Calculated properties

Calculations on Al2AgCa6 [#71] with DFT-r2SCAN yield a net magnetization of 0.01 μ_B/atom.
With r²SCAN+rVV10, we obtain for BaGeS3 [#14] a ΔHf of -1.32 eV per atom.
With DFT-r2SCAN, we obtain for Y3Pd4Si4 [Immm] an electron occupation of the 4d subshell per yttrium atom of 2.1, a normalized first moment of the occupied Y 4d projected density of states about EF of -2.70 eV, an electron occupation of the 4d subshell per palladium atom of 9.2, a normalized first moment of the occupied Pd 4d projected density of states about EF of -3.76 eV, an electron occupation of the 3p subshell per silicon atom of 3.0 and a normalized first moment of the occupied Si 3p projected density of states about EF of -3.07 eV.
Calculations on K2NaH2IO6·4H2O [P-1] with r²SCAN+rVV10 shifted to the HSE06 gap yield an absorption threshold for vertical transitions at α = 1 μm⁻¹ of 5.39 eV, a computed offset of the absorption onset above the band gap of 0.63 eV, an absorption threshold for vertical transitions at α = 10 μm⁻¹ of 5.89 eV, a direct optical absorption coefficient α at λ = 589 nm of 0.00 per μm and a maximum theoretical PV efficiency for a 0.5-micrometer-thick absorber (direct absorption only) of 0.0 %.